Computed values

At the derived from HSE06, and from the study of self-trapping (r2SCAN, with the carrier's self-interaction removed), with any spin-orbit correction level, zircon ThGeO4 shows a calculated band gap, with any spin-orbit shift, less the depth of the self-trapped electron's level of 3.40 eV.
At the r2SCAN level, Sc8Ti9TaB36 in R-3m shows an energy of formation of -1.02 eV per atom.